r2SCAN gives NiTaO4 (P2/c) a calculated density of 8.17 g/cm^3, a decomposition energy (negative if stable) of 65 meV atom⁻¹ and a cohesive energy Ec of 6.18 eV/atom.
r2SCAN+rVV10 gives TiP (P63/mmc) a calculated density of 4.26 g/cm^3, a decomposition energy (negative if stable) of -170 meV atom⁻¹, a cohesive energy Ec of 5.57 eV/atom and an electronic density of states at the Fermi level N(EF) of 0.38 per eV per atom. Measurements on it find a density of 4.269 g/cm³ (X-ray).
r2SCAN gives Ag3Sb (Pmmn) a calculated density of 9.48 g/cm^3, a decomposition energy (negative if stable) of 46 meV atom⁻¹, a cohesive energy Ec of 2.74 eV/atom and an electronic density of states at the Fermi level N(EF) of 0.20 per eV per atom. Measurements on Ag3Sb (dyscrasite) find a density of 9.75 g/cm³ (calculated from measured cell, X-ray cell).
r2SCAN+rVV10 gives Zn3Te2Se (Cc) a calculated density of 5.62 g/cm^3, a decomposition energy (negative if stable) of 13 meV atom⁻¹ and a cohesive energy Ec of 2.75 eV/atom.
r2SCAN+D4 predicts that Sb3AsTe6 (Cm) has a calculated density of 6.26 g/cm^3 and a decomposition energy (negative if stable) of 12 meV atom⁻¹.
r2SCAN+rVV10 gives chalcopyrite ZnSnAs2 (I-42d) a calculated density of 5.55 g/cm^3, a decomposition energy (negative if stable) of -98 meV atom⁻¹ and a cohesive energy Ec of 3.07 eV/atom. As measured, it has a density of 5.53 g/cm³ (298 K, pycnometry).
r2SCAN predicts that LiHf3As4 (Pm-3m) has a calculated density of 8.94 g/cm^3, a decomposition energy (negative if stable) of 63 meV atom⁻¹, a cohesive energy Ec of 5.03 eV/atom and an electronic density of states at the Fermi level N(EF) of 0.27 per eV per atom.
r2SCAN predicts that Cu5Au4Al (P4/m) has a calculated density of 13.24 g/cm^3, a decomposition energy (negative if stable) of 8 meV atom⁻¹, a cohesive energy Ec of 3.79 eV/atom and an electronic density of states at the Fermi level N(EF) of 0.26 per eV per atom.
r2SCAN gives eulytine (bismuth orthosilicate) a calculated density of 6.74 g/cm^3, a decomposition energy (negative if stable) of -24 meV atom⁻¹ and a cohesive energy Ec of 5.19 eV/atom. In the lab, it shows a density of 6.6 g/cm³ (eulytite).
r2SCAN predicts that PtTiO4 (I41md) has a calculated density of 7.94 g/cm^3, a decomposition energy (negative if stable) of 18 meV atom⁻¹ and a cohesive energy Ec of 5.58 eV/atom.
r2SCAN+rVV10 predicts that defect chalcopyrite cadmium indium telluride has a calculated density of 5.71 g/cm^3, a decomposition energy (negative if stable) of -18 meV atom⁻¹ and a cohesive energy Ec of 2.83 eV/atom. When it is measured, the density is 5.9 g/cm³ (defect chalcopyrite).
r2SCAN gives AgBi15V16O64 (I-4m2) (spin polarisation off) a calculated density of 6.21 g/cm^3 and a cohesive energy Ec of 5.11 eV/atom.
r2SCAN predicts that Li2Zn2W2O9 (P21/c) (no spin) has a calculated density of 6.88 g/cm^3 and a cohesive energy Ec of 5.34 eV/atom.
r2SCAN predicts that ScHf5N5 (C2/m) has a calculated density of 12.14 g/cm^3, a decomposition energy (negative if stable) of 31 meV atom⁻¹, a cohesive energy Ec of 7.30 eV/atom and an electronic density of states at the Fermi level N(EF) of 0.34 per eV per atom.
r2SCAN+rVV10 predicts that BaAg2SnS4 (I222) has a calculated density of 5.04 g/cm^3, a decomposition energy (negative if stable) of -31 meV atom⁻¹ and a cohesive energy Ec of 3.97 eV/atom. As measured, it has a density of 5.003 g/cm³ (orthorhombic, single crystal, X-ray density).
r2SCAN+D4 gives AlGePo (R-3m) a calculated density of 5.73 g/cm^3 and a decomposition energy (negative if stable) of -14 meV atom⁻¹.